First-principles data

## gaseous MoO(acac), name: (acetylacetonato)oxomolybdenum
G0W0@ωB97X-D3(BJ)//ωB97X-D3(BJ) results
remark: not checked against measurements; a ground state's spin is unsure
binding energy of occupied level 7 (counted from the highest, with levels of like energy grouped): 11.9 eV
binding energy of occupied level 8 (counted from the highest, with levels of like energy grouped): 12.2 eV
binding energy of occupied level 9 (counted from the highest, with levels of like energy grouped): 12.8 eV
binding energy of occupied level 10 (counted from the highest, with levels of like energy grouped): 13.1 eV
binding energy of occupied level 11 (counted from the highest, with levels of like energy grouped): 13.7 eV
binding energy of occupied level 12 (counted from the highest, with levels of like energy grouped): 14.1 eV